Within r²SCAN, NbO(PO4) (space group P41212) is found to have a mass per unit volume of 3.34 g cm⁻³, a signed distance to the hull of all other phases (positive above) of 27 meV/atom and an atomization energy per atom of 6.10 eV/atom.
Within r²SCAN, ordered Cs0.25K0.5Li0.25Ge (space group Pnma, no. 62) is found to have a mass per unit volume of 3.37 g cm⁻³, a signed distance to the hull of all other phases (positive above) of -4 meV/atom and an atomization energy per atom of 2.77 eV/atom.
Within r2SCAN+U, Mn2TiWO6 (space group P21/c) is found to have a ΔE_f of -2.37 eV/atom.
CuAl3O5 (space group P21/c) was studied in r²SCAN, where its mass per unit volume equals 4.35 g cm⁻³, its signed distance to the hull of all other phases (positive above) equals 34 meV/atom and its atomization energy per atom equals 6.03 eV/atom.
CaHf2O5 (space group P21/c) was studied in r²SCAN, where its bulk modulus B_0 equals 196 GPa.
Co4(CN2)N3 (space group P-4m2, no. 115) was studied in r²SCAN, where its average volume per atom equals 10.5 Å^3/atom.
Within r²SCAN, Sr3Au2O4 (space group Pnnm, no. 58) is found to have a computed E_g (direct) of 2.44 eV.
NbCrPt5 (space group Pm, no. 6) was studied in r²SCAN, where its average volume per atom equals 15.3 Å^3/atom.
Co12Pd4N3 (space group P4/mmm, no. 123) was studied in r²SCAN, where its mass per unit volume equals 9.26 g cm⁻³, its signed distance to the hull of all other phases (positive above) equals 18 meV/atom, its atomization energy per atom equals 4.60 eV/atom and its density of states at the Fermi energy equals 0.68 per eV per atom.
Tm2S3 (space group C2/m) was studied in GW (G₀W₀@r2SCAN) (remark: 4f levels left out), where its computed bandgap equals 3.26 eV. As measured, Tm2S3 (cubic) has a band gap of 2.43 eV.
Within r²SCAN, Mn3CTe (space group P-4m2, no. 115) is found to have a mass per unit volume of 6.51 g cm⁻³, a signed distance to the hull of all other phases (positive above) of 219 meV/atom, an atomization energy per atom of 3.98 eV/atom and a density of states at the Fermi energy of 0.24 per eV per atom.
Ni12Ga7GeAs4 (space group Pm, no. 6) was studied in r²SCAN, where its mass per unit volume equals 8.14 g cm⁻³, its signed distance to the hull of all other phases (positive above) equals 39 meV/atom, its atomization energy per atom equals 4.12 eV/atom and its density of states at the Fermi energy equals 0.29 per eV per atom.